r2SCAN run on amorphous InGaZnO4 (cooled at 3 K/ps), Ga atom (bonded to 5 O; to 4 O without the defect; 3.60 Å from the defect) at an O vacancy (charge 0; the missing O was bonded to 2 Ga and 1 Zn; nearest metals Zn at 1.4 Å, Ga at 1.6 Å, Ga at 2.6 Å, Ga at 3.2 Å and Zn at 3.5 Å) (remark: not checked against measurements; a learned potential made the glass; with the core hole its sign may differ) finished: Ga 1s binding energy shift in the initial-state approximation, relative to the Ga mean in the pristine film = 0.09 eV, initial-state chemical shift of the Ga 1s XPS binding energy from the same atom's defect-free value = 0.17 eV
LAK on r2SCAN geometries run on amorphous In-Ga-Zn-O (In:Ga:Zn = 4:1:1), O atom (neighbours Ga at 1.87 Å (which has 5 O), In at 2.10 Å (6 O), In at 2.10 Å (5 O); 2.39 Å from the defect) at an O vacancy (charge +2; the missing O was bonded to 3 In and 1 Zn; nearest metals In at 2.4 Å, In at 2.4 Å, In at 2.5 Å, Zn at 2.5 Å and Zn at 3.2 Å) (remark: such values missed their lab check; a learned potential made the glass; the sign means little, as η is near 1) finished: nuclear quadrupole coupling constant C_Q of ¹⁷O = 4.15 MHz, EFG tensor asymmetry = 0.93
r2SCAN-D4//PBE0-D3(BJ) run on gas-phase reaction Al(CH3)F2 → AlF2 + CH3 (remark: not checked against measurements) finished: reaction enthalpy at 298 K = 330.1 kJ/mol
r2SCAN+rVV10 run on ZnF2(110), ligand transfer F* + SiHCl(CH3)2 → Cl* + SiHF(CH3)2, which hands Cl to a top Zn atom (originally bonded to 5 F), 1.65 nm² cell (remark: this method missed its lab check on barriers) finished: barrier height measured from the adsorbed state = 0.90 eV, transition-state energy relative to the separated reactants = -0.26 eV, backward barrier from the adsorbed product state = 0.89 eV
ωB97X-D3(BJ) run on pre-abstraction complex for RhCl(CO)2 + SiCl3 → Rh(CO)2 + SiCl4 (gas phase), spin multiplicity 2 finished: S − S(separated reactants) at 298 K and 1 bar = -163.4 J/(mol K), length of the additional Rh-Si bond between the two reactants = 2.26 Å, Rh-Si MBO (additional reactant–reactant bond) = 1.01, net charge of the first reactant fragment from Hirshfeld population analysis = 0.07 e, net spin population on the first reactant fragment = 0.95
r2SCAN+rVV10 run on H-terminated Si(100)-(2×1) (one H per dimer atom), etch step (*Si)2(*SiH)SiF + HF(g) + H2O(g) → (*Si)2SiF2 + *SiH2 + H2O(g) (HF breaking the Si-Si dimer bond, with H2O as the proton's relay; doped with As; As in place of a subsurface Si, two bonds from the site), A_cell = 1.18 nm² (remark: this method missed its lab check on barriers; a higher saddle may lie on the way; a state is metallic, and so sensitive to the k-mesh; for very heavy doping, and the dopant's effect is uncertain by about 0.1 eV; the saddle covers only part of the step) finished: barrier height ΔE‡ above the adsorbed pre-reaction complex = 1.03 eV, transition-state energy relative to the separated reactants = 0.18 eV, backward barrier from the surface-bound products = 1.87 eV
rev-vdW-DF2//r2SCAN+rVV10 run on bare Ru(0001), reaction RuCp2 → C10H9Ru* + H* (by C-H scission; RuCp2 = bis(cyclopentadienyl)ruthenium) at a full inhibitor layer of ethanol (bound by EtOH → C2H5O* + ½ H2; 5.7 per nm²), 1.57 nm² cell (remark: not checked against measurements; an unconfirmed saddle; the inhibitors move aside, over an unknown barrier) finished: transition-state energy relative to the separated reactants = 0.94 eV, increase in TS energy caused by the inhibitor, relative to the uninhibited surface, each at its best site = 2.66 eV
ωB97M-V/SMD//B3LYP-D4 run on first intermediate in the aqueous cleavage of the Hf-O bond of Hf(OH)3-OSi(OH)3 (a cluster model of a silicate of Hf) by H3PO4, 3 further explicit waters, etchant at 1 mol/L, a path on which the metal first binds the new group; at this point: with the bond whole and a new group other than water on the metal finished: Hf(central)–O(leaving) Wiberg index = 0.84, central Hf atomic charge (IAO) = 1.76 e, IAO charge on the leaving O = -0.93 e
harmonic transition-state theory on r2SCAN+rVV10//rev-vdW-DF2 run on the reaction Al(C2H5)2(Cp)* → Al(C2H5)(Cp)* + C2H5* on Al-terminated Al3Ti(110) (remark: the same calculation in rev-vdW-DF2 missed its lab check on barriers; the barrier may be far too high, as the path may not begin at the reactant's lowest pose; the saddle is mainly another motion than the bond's breaking) finished: 200 °C forward rate constant, log10(k/s⁻¹) = 6.3, 300 °C forward rate constant, log10(k/s⁻¹) = 7.6, 400 °C forward rate constant, log10(k/s⁻¹) = 8.4, log10 of the site-normalized backward rate constant in s⁻¹ at unit coverages, 300 °C = 3.9, log₁₀ of the surface reaction probability per collision from the gas phase at 300 °C = -1.6
HSE06 ΔSCF on r2SCAN+rVV10 geometries run on (101)-oriented α-cristobalite SiO2 with a single-silanol surface concentration of 4.9 × 10¹⁴ cm⁻², surface O atom (bonded to Si, and to Si of the adsorbate; level with the adsorbate-free surface's top heavy atom) beside the adsorbed product of the step O-Si(SiCl3)Cl2* + NH3 → O-Si(SiCl3)Cl(NH2)* + HCl (earlier: Si2Cl6 binds at O-H and loses Cl as HCl; SiCl3 = trichlorosilyl), coverage = 0.61/nm2 (remark: its lab check passed, but had no case like this; the product may have lower forms) finished: O 1s binding energy (referenced to the vacuum level of the adsorbate-free surface, calibrated to one measured line) = 538.05 eV, O 1s chemical shift referenced to the substrate's own O 1s line = 0.10 eV
RPBE//rev-vdW-DF2 run on SiHCH3(a) → SiCH3(a) + H(a) on the Si-terminated (10-12) face of NbSi2 (remark: not checked against measurements) finished: reaction energy relative to isolated adsorbed species, without coadsorbate interactions = -0.35 eV
r2SCAN+rVV10 run on antipolar Pbca phase of HfO2 with Mn substituted on 6.25% of the cation sites and 3.12% of the O sites vacant for charge compensation, relaxed lattice parameters and positions (zero stress), one Hf30Mn2O62 SQS, no configurational averaging (remark: not checked against measurements) finished: shortest lattice parameter of the pseudocubic cell = 4.982 Å, pseudocubic lattice parameter bpc, with apc ≤ bpc ≤ cpc = 5.071 Å, long-axis lattice parameter of the pseudocubic cell = 5.216 Å
scalar-relativistic r2SCAN run on an isolated pair of neutral S and Ni atoms, lowest electronic state found, the interaction energy over the bare nuclei's repulsion (remark: not checked against measurements) finished: screening function χ at an internuclear separation of 1.1 Å = 0.00544, screening function χ at an internuclear separation of 1.2 Å = 0.00344, screening function χ at an internuclear separation of 1.3 Å = 0.00197, screening function χ at an internuclear separation of 1.4 Å = 0.000891, screening function χ at an internuclear separation of 1.5 Å = 0.000111, screening function χ at an internuclear separation of 1.6 Å = -0.000437
HSE06 run on m-HfO2, pair made of C incorporated on the O sublattice and interstitial H, 3-fold Hf-coordinated O site, mean distance 2.08 Å, total magnetic moment 0 μB for q = +3 and 1 μB for q = +2, metastable configuration for q = +3 (remark: it has rearranged away from the named sites; one charge is never the lowest (negative U); the carrier changes its orbital on the way; one vibration describes it poorly; the host also self-traps holes; from an extrapolated curve; such barriers missed their lab check, and real ones can be far lower) finished: Marcus hole-capture barrier, q = +2 = 0.03 eV
RPBE//rev-vdW-DF2 run on surface-bound BO on silicon-terminated TaSi2(10-12) (remark: the same calculation in rev-vdW-DF2 missed its lab check) finished: ΔE_form with BH3, H2O and H2 gases as the energy reference = -1.22 eV
HSE06 (relaxed in HSE06) run on interstitial H in amorphous In-Ga oxide (In:Ga = 2:1), Fermi level at the conduction band minimum, against ½H2 (remark: a learned potential made the glass; the activation energy is too high, to judge by measurements) finished: σ(E_f,min + Em,LR) over samples, q = +1 = 0.06 eV
RPBE on r2SCAN geometries run on an extra Si atom in amorphous TiSi, relaxed from the largest voids, mean over sites (remark: the same calculation in r2SCAN missed its lab check; a learned potential made the glass; single hops understate the barrier to diffusion) finished: min Em (single hop) = 0.88 eV, solution energy at the saddle point of the lowest-barrier hop, relative to bulk Si = 1.21 eV
r2SCAN+rVV10 run on SF6 on clean Ti(0001), coverage 0.84 per nm², reacted: split into SF (on Ti) and 5 × F (on Ti), 5 S-F bonds opened (remark: this method missed its lab check; the slab's magnetism is unchecked; the slab's magnetism is probably much exaggerated; other products may be lower) finished: E_ads for reactive adsorption from the gas phase (negative if exothermic) = -20.34 eV
transition-state theory with Eckart tunneling on CCSD(T)//ωB97X-D3(BJ) run on gas-phase reaction between MoO2F2 and H2O yielding the addition product MoO(OH)2F2 (remark: not checked against measurements; may be far slower at low pressure; its basis overbinds saddles with such heavy atoms, so the barrier is probably too low) finished: log₁₀ of the rate coefficient in cm³ molecule⁻¹ s⁻¹ at 100 °C in the high-pressure limit = -22.9, log₁₀ of the rate coefficient in cm³ molecule⁻¹ s⁻¹ at 200 °C in the high-pressure limit = -21.1, log₁₀ of the rate coefficient in cm³ molecule⁻¹ s⁻¹ at 300 °C in the high-pressure limit = -19.8, log₁₀ of the rate coefficient in cm³ molecule⁻¹ s⁻¹ at 400 °C in the high-pressure limit = -18.8
HSE06 run on 3C-SiC [F-43m, no. 216], C monovacancy, most favourable atomic arrangement for each defect charge (remark: not checked against measurements) finished: (2+/+) level relative to the valence band maximum = 1.73 eV, pressure coefficient of the (+2/+1) transition level relative to the valence band maximum = -5 meV/GPa, ∂(E_CBM − ε(+2/+1))/∂P = 3 meV/GPa
PBEsol run on O at the coincidence interface of Cu(111) with β-Si3N4(0001), one solute atom per 0.50 nm², matched at 9:1 surface cells, rotated by 0°, Si3N4 strained by -0.3% and -0.3% (remark: the same calculation in r2SCAN missed its lab check; an idealized interface, with no sites tried inside the Si3N4; the conductor would break within itself first; the fracture surfaces are metastable) finished: Rice-Wang change in cleavage work per impurity atom (negative when embrittling), impurity left on the Cu side of the cleaved interface = -0.02 eV
ωB97M-V without VV10//ωB97X-D3(BJ) run on gaseous ZrI2, name: zirconium diiodide (remark: not checked against measurements) finished: rotationally averaged electronic polarisability in the static limit = 19.2 Å3
r2SCAN run on β-Ga2O3, interstitial N, total magnetic moment 0 μB for q = +3 and 1 μB for q = +2, metastable configuration at q = +3 (remark: the same atoms are lower as another defect; such energies were too low in their lab check) finished: vertical emission energy for radiative capture of an electron by the defect in charge state +3 = 1.14 eV
RPBE//r2SCAN+rVV10 run on amorphous Al2O3 with 7.2×10¹⁴ F atoms/cm², reaction Al* + F* + H2(g) → AlH* + HF(g) at a top Al atom (originally bonded to 2 O and 2 F), 1.11 nm² slab cell (remark: not checked against measurements; one patch of a glass that a learned potential made; the surface is metastable, as it has a lower form) finished: ΔE of ligand uptake = 1.57 eV
optB88-vdW//rev-vdW-DF2 run on adsorbed CoCl2 + adsorbed H → adsorbed CoCl + adsorbed HCl on Si-terminated CoSi2(111) (remark: this method puts whole depositions too far uphill) finished: reaction energy relative to isolated adsorbed species, without coadsorbate interactions = 0.97 eV
binary-encounter-Bethe (BEB) theory on Hartree-Fock orbitals with an ωB97M-V threshold run on gaseous CoH(CO), name: carbonylhydridocobalt (remark: not checked against measurements; Hartree-Fock's electronic state may differ from DFT's) finished: total ionization cross section at an incident electron energy of 70 eV = 6.38 Å², total ionization cross section at an incident electron energy of 100 eV = 6.46 Å², total ionization cross section at an incident electron energy of 200 eV = 5.66 Å², total ionization cross section at an incident electron energy of 500 eV = 3.73 Å², total ionization cross section at an incident electron energy of 1000 eV = 2.39 Å²
r2SCAN on HSE06 geometries run on bixbyite In2O3, Al incorporated on the In sublattice, charge +1, spin 1/2, on the In site with 6 O at a mean 2.19 Å, about C2 symmetry, nucleus: In with 6 O at 2.17 to 2.25 Å, 4.84 Å from the atom with the most spin, mean of 2 alike (remark: the isotropic part lacks core polarization) finished: ¹¹⁵In isotropic hyperfine constant = -8.76 MHz, b(¹¹⁵In) (A∥ = a + 2b) = 0.33 MHz
r2SCAN+rVV10 run on hydroxylated monoclinic ZrO2(-111), with 4.5 bridging OH per nm², carrying the product of Mo(CO)6 → Mo(CO)5* + CO, H2 adsorbed, in-plane cell area 1.33 nm² finished: shortest H–Zr distance between the molecule and the surface (H in the molecule, Zr in the surface) = 2.60 Å, net charge of the adsorbed molecule by Bader charge analysis = 0.00 e
r2SCAN-D4//ωB97X-D3(BJ) run on e + SiBr2I2 → Br + SiBrI2+ + 2e (dissociative ionization, gas phase) (remark: not checked against measurements) finished: Eth (thermochemical, 0 K) = 10.95 eV
B2GP-PLYP-D3(BJ)//ωB97X-D3(BJ) run on the gas-phase dissociative ionization e⁻ + GaOCl → GaO + Cl⁺ + 2 e⁻ (remark: not checked against measurements) finished: Eth (thermochemical, 0 K) = 16.78 eV
harmonic transition-state theory on r2SCAN+rVV10//rev-vdW-DF2 run on the reaction CH3CH2C* → CH3CHC* + H* on Mo/N-terminated β-Mo2N(001) (remark: the same calculation in rev-vdW-DF2 missed its lab check on barriers) finished: 200 °C forward rate constant, log10(k/s⁻¹) = 10.2, 300 °C forward rate constant, log10(k/s⁻¹) = 10.7, 400 °C forward rate constant, log10(k/s⁻¹) = 11.1, log10 of the site-normalized backward rate constant in s⁻¹ at unit coverages, 300 °C = 7.9
RPBE//r2SCAN+rVV10 run on TiN(111), with a full layer of O in the places of the next N, after adsorbing 19.4 Cl per nm², 0.93 nm² slab cell (remark: a rebuilt layer, which a real surface needn't reach) finished: Φ = 6.20 eV, ΔΦ relative to the unmodified surface = 0.83 eV